## Eu2Ge (Pnma)
r²SCAN results
magnetisation: 1.82 T
spin polarisation at Fermi level: 100 %